Calculated properties

Hf<sub>3</sub>OS<sub>5</sub> in P2<sub>1</sub>/m by r2SCAN+rVV10 -> E<sub>hull</sub> (compound itself excluded from the hull) 41 meV per atom
InGeAsS in P3m1 by r2SCAN+rVV10 -> E<sub>hull</sub> (compound itself excluded from the hull) 56 meV per atom
Ti3PdN in Pm-3m by r2SCAN meta-GGA -> E<sub>hull</sub> (compound itself excluded from the hull) 15 meV per atom
AlSi<sub>4</sub>C<sub>4</sub>N in R3m by r2SCAN meta-GGA -> E<sub>hull</sub> (compound itself excluded from the hull) 26 meV per atom
Ni2Be2P in P3m1 by r2SCAN meta-GGA -> E<sub>hull</sub> (compound itself excluded from the hull) 19 meV per atom, density of states at the Fermi level 0.22 per eV per atom
GaZn<sub>4</sub>Cu<sub>3</sub>Ni<sub>2</sub> in P4/mmm by r2SCAN meta-GGA -> E<sub>hull</sub> (compound itself excluded from the hull) 10 meV per atom
Ta<sub>3</sub>Y<sub>2</sub>SmO<sub>12</sub> in C2/c by r2SCAN meta-GGA -> E<sub>hull</sub> (compound itself excluded from the hull) 5 meV per atom
Cd2AuGaTe4 in I-4 by r2SCAN+rVV10 (remark: with spin-orbit coupling) -> E<sub>hull</sub> (compound itself excluded from the hull) 42 meV per atom
Bi<sub>8</sub>Sn<sub>2</sub>CuCo<sub>9</sub>Zr<sub>10</sub> in P-4 by r2SCAN meta-GGA -> E<sub>hull</sub> (compound itself excluded from the hull) -3 meV per atom
TaOBr<sub>3</sub> in P2<sub>1</sub>/m by r2SCAN meta-GGA -> E<sub>hull</sub> (compound itself excluded from the hull) 7 meV per atom
Ba<sub>2</sub>OSe in Pmmn by r2SCAN+rVV10 -> E<sub>hull</sub> (compound itself excluded from the hull) 25 meV per atom
W<sub>4</sub>SiO<sub>12</sub> in C2/c by r2SCAN+U -> E<sub>hull</sub> (compound itself excluded from the hull) 89 meV per atom
NiBi<sub>2</sub>O<sub>4</sub> in P4/ncc by r2SCAN+U -> E<sub>hull</sub> (compound itself excluded from the hull) 72 meV per atom
2H-WTe<sub>2</sub> in P6<sub>3</sub>/mmc by HSE06 hybrid DFT (remark: with spin-orbit coupling) -> E<sub>hull</sub> (compound itself excluded from the hull) 44 meV per atom
Be<sub>12</sub>SiB<sub>6</sub> in Cm by r2SCAN meta-GGA -> E<sub>hull</sub> (compound itself excluded from the hull) 36 meV per atom, density of states at the Fermi level 0.10 per eV per atom
Bi<sub>3</sub>Ni<sub>3</sub>Hf<sub>3</sub>Sb in R3c by r2SCAN+rVV10 (remark: with spin-orbit coupling) -> E<sub>hull</sub> (compound itself excluded from the hull) 102 meV per atom
As2S3 in Pnma by r2SCAN+rVV10 -> E<sub>hull</sub> (compound itself excluded from the hull) 46 meV per atom
In<sub>5</sub>CsTe<sub>8</sub> in P2 by r2SCAN+rVV10 -> E<sub>hull</sub> (compound itself excluded from the hull) 21 meV per atom
CdInGeAsSeCl2 in P-3m1 by r2SCAN meta-GGA -> E<sub>hull</sub> (compound itself excluded from the hull) 34 meV per atom
PaBi<sub>6</sub>Sr<sub>8</sub>SbO<sub>24</sub> in P-1 by HSE06 hybrid DFT (remark: with spin-orbit coupling) -> E<sub>hull</sub> (compound itself excluded from the hull) 38 meV per atom
ZnW<sub>3</sub>V<sub>2</sub>Ti<sub>2</sub> in P4mm by r2SCAN meta-GGA (remark: with spin-orbit coupling) -> E<sub>hull</sub> (compound itself excluded from the hull) 42 meV per atom